Calculated properties

| crystal | system | method | result |
|---|---|---|---|
| gaseous SnH3Ph⁺ | doublet, cation of: trihydrido(phenyl)tin | ωB97X-D3(BJ) | distance from the tin centre to a ligand hydrogen atom 1.688 angstrom; distance from the tin centre to a ligand carbon atom 2.203 angstrom; smallest C–Sn–H bond angle 102 °; max. bond angle C-Sn-H 105 °; θ_min(H–Sn–H) 114 °; largest angle subtended at Sn by two H atoms 116 ° |
| gaseous SnHEt | name: ethylhydridotin | ωB97X-D3(BJ) | distance from the tin centre to a ligand hydrogen atom 1.770 angstrom; distance from the tin centre to a ligand carbon atom 2.177 angstrom; C–Sn–H interatomic angle 93 ° |
| gaseous SnH2Br⁻ | singlet, anion of: bromodihydridotin | ωB97X-D3(BJ) | distance from the tin centre to a ligand hydrogen atom 1.785 angstrom; Sn-Br internuclear distance 2.662 angstrom; smallest Br–Sn–H bond angle 93 °; max. bond angle Br-Sn-H 94 °; bond angle ∠(H–Sn–H) 92 ° |
| gaseous SnH(NMe2)2 | name: bis(dimethylamido)hydridotin | ωB97X-D3(BJ) | distance from the tin centre to a ligand hydrogen atom 1.740 angstrom; center-to-ligand d_min(Sn–N) 2.034 angstrom; center-to-ligand d_max(Sn–N) 2.048 angstrom; H–Sn–N interatomic angle 104 °; bond angle ∠(N–Sn–N) 103 ° |